| crystal | symmetry | theory | magnetization M [μ_B/atom] |
|---|---|---|---|
| Sc3AuC | Pm-3m | r²SCAN | 0.27 |
| monoclinic Ca2CoZrO6 | P21/c, monoclinic | r²SCAN+U | 0.00 |
| cubic Zr4Co7Ge6 | Im-3m, cubic | r²SCAN | 0.06 |
| tetragonal ZrFeAs2 | P4/nmm, tetragonal | r²SCAN | 0.00 |